Simulation summary

Within DFT-LDA, 2H-WTe2 in P63/mmc (+1.5% uniaxial strain along [11-20]) is found to have an optical reflectance for 589 nm light of 46.96 %, a real refractive index (589 nm) of 4.671, an optical extinction coefficient at a wavelength of 589 nm of 1.751, a real refractive index (193 nm) of 1.604 and an optical extinction coefficient at a wavelength of 193 nm of 1.976.
Within r2SCAN meta-GGA, Pt5Au in Cmmm (at the lattice parameters of Pt5Ni) is found to have an optical reflectance for 589 nm light of 75.77 %, a real refractive index (589 nm) of 2.104, an optical extinction coefficient at a wavelength of 589 nm of 5.010, a real refractive index (193 nm) of 1.278 and an optical extinction coefficient at a wavelength of 193 nm of 1.354.
Within rev-vdW-DF2, AgSbS2 in Pma2 is found to have an optical reflectance for 589 nm light of 55.98 %, an optical extinction coefficient at a wavelength of 589 nm of 3.311, a real refractive index (193 nm) of 1.299 and an optical extinction coefficient at a wavelength of 193 nm of 1.773.
Within r2SCAN meta-GGA, Sr2RuAlSe6 in Fm-3m is found to have an optical reflectance for 589 nm light of 40.92 %, a real refractive index (589 nm) of 1.936, an optical extinction coefficient at a wavelength of 589 nm of 2.118, a real refractive index (193 nm) of 1.670 and an optical extinction coefficient at a wavelength of 193 nm of 1.554.
Within DFT (PBEsol), ditantalum boride (Ta2B) in I4/mcm ((001) in-plane biaxial strain of +3%) is found to have an optical reflectance for 589 nm light of 49.01 %, a real refractive index (589 nm) of 3.719, an optical extinction coefficient at a wavelength of 589 nm of 2.627, a real refractive index (193 nm) of 2.432 and an optical extinction coefficient at a wavelength of 193 nm of 2.106.
Within HSE06 hybrid DFT, Ca3In2O6 in I4/mmm is found to have an optical reflectance for 589 nm light of 10.06 %, a real refractive index (589 nm) of 1.929, an optical extinction coefficient at a wavelength of 589 nm of 0.000, a real refractive index (193 nm) of 2.356 and an optical extinction coefficient at a wavelength of 193 nm of 0.389.
GeCl3 in R-3 (P = 4 GPa) was studied in evGW0@r2SCAN (remark: doubtful: the result may owe much to the strain of another method's geometry), where its optical reflectance for 589 nm light equals 8.133 %, its real refractive index (589 nm) equals 1.798, its real refractive index (193 nm) equals 2.149 and its optical extinction coefficient at a wavelength of 193 nm equals 0.000.
Mn4CoAl5 in P4/mmm ((001) in-plane biaxial strain of +1%) was studied in SOGGA11, where its optical reflectance for 589 nm light equals 50.34 %, its real refractive index (589 nm) equals 2.465, its optical extinction coefficient at a wavelength of 589 nm equals 2.801, its real refractive index (193 nm) equals 1.901 and its optical extinction coefficient at a wavelength of 193 nm equals 2.728.
ferric antimonate (FeSbO4) in I41md (at the lattice parameters of FeBiO4) was studied in DFT (PBEsol), where its optical reflectance for 589 nm light equals 27.89 %, its real refractive index (589 nm) equals 2.695, its optical extinction coefficient at a wavelength of 589 nm equals 1.139, its real refractive index (193 nm) equals 1.486 and its optical extinction coefficient at a wavelength of 193 nm equals 1.119.
Within DFT (PBEsol), Cu2HgSnS2Te2 in Fmm2 is found to have an optical reflectance for 589 nm light of 32.68 %, a real refractive index (589 nm) of 3.147, an optical extinction coefficient at a wavelength of 589 nm of 1.226, a real refractive index (193 nm) of 1.700 and an optical extinction coefficient at a wavelength of 193 nm of 1.906.
Pb3SnSe3Te in Amm2 (-1% biaxial strain in the (001) plane) was studied in DFT (PBEsol), where its optical reflectance for 589 nm light equals 64.76 %, its real refractive index (589 nm) equals 5.545, its optical extinction coefficient at a wavelength of 589 nm equals 4.483, its real refractive index (193 nm) equals 1.319 and its optical extinction coefficient at a wavelength of 193 nm equals 1.415.
Within r2SCAN meta-GGA, Bi2S2Te in I4/mmm is found to have an optical reflectance for 589 nm light of 55.06 %, a real refractive index (589 nm) of 5.229, an optical extinction coefficient at a wavelength of 589 nm of 2.782, a real refractive index (193 nm) of 1.278 and an optical extinction coefficient at a wavelength of 193 nm of 1.727.